| formula | space group | case | theory | remark | surface energy [J/m²] |
|---|---|---|---|---|---|
| CaCu (010) | Cmcm | - | DFT (r2SCAN) | - | 0.51 |
| NaAg5 | P6/mmm | (10-10) surface | DFT (r2SCAN) | - | 0.74 |
| AcAlO3 (310) | Pm-3m | - | DFT (r2SCAN) | - | 1.76 |
| Mg3SeS2 | P-3m1 | (01-13) surface | DFT (r2SCAN) | - | 0.57 |
| SrCoOSe (10-10) | P63mc | - | r2SCAN+rVV10 | - | 0.76 |
| SrGaSiH | P3m1 | (0001) surface | DFT (r2SCAN) | may be polar | 0.68 |
| TiV2O4 | Fd-3m | (211) surface | r2SCAN+U+rVV10 | may be polar | 1.98 |
| AlGeP (11-21) | P3m1 | - | r2SCAN+rVV10 | may be polar | 1.28 |
| purple plague (AuAl2) | Fm-3m | (331) surface | DFT (r2SCAN) | - | 1.31 |
| Bi8Se9 | R-3m | (0001) surface | r2SCAN+D4 | - | 0.13 |
| Ti2VC3 (103) | Immm | - | DFT (r2SCAN) | - | 1.54 |
| Sc6Cu2O | P21/c | (110) surface | DFT (r2SCAN) | - | 1.65 |
| KAgS (201) | Pnma | - | DFT (r2SCAN) | - | 0.30 |
| Li3GdP2 | P-3m1 | (01-13) surface | DFT (r2SCAN) | - | 0.86 |
| Zr2TiRh3 (001) | Immm | - | DFT (r2SCAN) | - | 1.61 |
| sodium stannite (011) | P-1 | - | r2SCAN+rVV10 | - | 0.30 |
| wurtzite cadmium selenide (10-10) | - | - | r2SCAN+rVV10 | - | 0.43 |
| AgMg2F5 (010) | Cmcm | - | DFT (r2SCAN) | - | 0.56 |
| Pr2NiIr3 (01-12) | R-3m | spin-restricted | DFT (r2SCAN) | - | 1.66 |
| magnesium sulfite (02-21) | R-3 | - | DFT (r2SCAN) | - | 0.51 |
| ScNi2Ge (0001) | P63/mmc | spin-restricted | DFT (r2SCAN) | - | 1.69 |
| Ti2Te | Pnma | (100) surface | DFT (r2SCAN) | - | 0.86 |
| ZrTe | P-6m2 | (21-31) surface | DFT (r2SCAN) | - | 0.95 |
| V8C7 (100) | P4332 | - | DFT-PBEsol | - | 2.05 |